At the B3LYP-D4/C-PCM with 12 explicit outer waters level, the [Pd(C$_2$H$_8$N$_2$)(H$_2$O)$_2$]2+ cation in aqueous media (square planar, singlet, ligand bound by 2 amine N; ligand, in any protonation state: ethylenediamine) (remark: a structure keeps a stray imaginary mode) shows a mean length of the Pd–N bonds to the ligand's amine donors of 2.030 Å, an average palladium–water bond length of 2.087 Å, a number of H-bonds donated to outer-shell waters of 7 and a hydrogen-bond number N$_{HB}$ (donor: outer waters, acceptor: solute) of 2.